First-principles data

When Sr2CrWO6 (space group I4/mmm) is calculated with r2SCAN+U, the mean Bader atomic volume of strontium is 15.7 Å^3, the mean Bader atomic volume of chromium is 7.3 Å^3, the mean Bader atomic volume of tungsten is 9.3 Å^3 and the mean Bader atomic volume of oxygen is 12.3 Å^3.
We ran r²SCAN on Zn$_{15}$Mg$_2$Y$_2$ (space group R-3m) and found that its mean Bader atomic volume of yttrium is 16.9 Å^3, its mean Bader atomic volume of magnesium is 6.2 Å^3 and its mean Bader atomic volume of zinc is 17.2 Å^3.